First-principles data

Formula; Symmetry; Method; Result
ULaKS4; Imma; r²SCAN+rVV10; "average K Bader charge 0.83 e; average La Bader charge 1.94 e; average U Bader charge 2.15 e; average S Bader charge -1.23 e"
Zr4CNS2; P-3m1; DFT (r2SCAN); "average Zr Bader charge 1.76 e; average C Bader charge -2.21 e; average N Bader charge -1.99 e; average S Bader charge -1.42 e"